Computed values

With r²SCAN, we obtain for In4Au8BiSb3 (Fmm2) a mean distance from Sb to its 6 nearest neighbours of 2.868 Å. With r²SCAN, we obtain for monoclinic Y5LaSb3As3 (Cm, #8) a mean distance from Sb to its 6 nearest neighbours of 3.092 Å and a mean distance from As to its 6 nearest neighbours of 2.997 Å. Calculations on orthorhombic La4PSb2As (Cmmm, #65) with r²SCAN yield a mean distance from Sb to its 6 nearest neighbours of 3.180 Å. Calculations on monoclinic Bi3SbS2Se2Te2 (Cm, #8) with r2SCAN+D3(BJ) yield a mean distance from Sb to its 6 nearest neighbours of 2.932 Å and a mean distance from Bi to its 6 nearest neighbours of 2.954 Å.